First-principles data

| Formula | Case | Method | Remark | Overall reaction energy, separated reactants to separated products [eV] | Reaction energy to the adsorbed products, referenced to the separated reactants, excluding desorption [eV] | Energy change on desorption of the gaseous product [eV] |
|---|---|---|---|---|---|---|
| (0001) surface of β-Si3N4 with 6.0 NH2 nm⁻² and 6.0 NH nm⁻² | etch step (*N)2(*NH)Si(NH2) + HI(g) → (*N)2(*NH)SiI + NH3(g) (HI replacing NH2), 1.50 nm^2 surface supercell | HSE06-D3(BJ)//r2SCAN+rVV10 | not checked against measurements | -0.48 | -0.76 | 0.28 |